Simulation summary

Q: What does r2SCAN on HSE06 geometries give for the (Zr_Hf–Nb_Hf) defect complex in monoclinic HfO₂ (charge -1, spin 1, about C1 symmetry, nucleus: Nb with 7 O at 2.11 to 2.28 Å, part of the defect and with the most spin) (remark: transition-metal guests' couplings missed their lab check; much of the isotropic part may be the PAW potential's error; the PAW potential put a test molecule's isotropic part far off; the orbital term is left out, and may be large; in a test radical the isotropic part was over 25% off the all-electron value)?
A: The ⁹³Nb isotropic hyperfine coupling constant is -248 MHz.